When InGaAlSb3 (Cm) (Cm order with 57% unlike pairs) is calculated with PBEsol, the relative energy vs. the Cm ordering with 71% heteroatomic pairs is 5.602 meV atom⁻¹.

When InGaAlP3 (No. 8) (57% unlike-species pairs, Cm ordering) is calculated with PBE, the relative energy vs. the Cm ordering with 71% heteroatomic pairs is 10.43 meV atom⁻¹.

We ran r2SCAN+rVV10 on Cd3SSeTe (No. 8) (57% unlike-species pairs, Cm ordering) (remark: doubtful: it includes the strain energy of another functional's geometry) and found that its relative energy vs. the Cm ordering with 71% heteroatomic pairs is 1.654 meV atom⁻¹.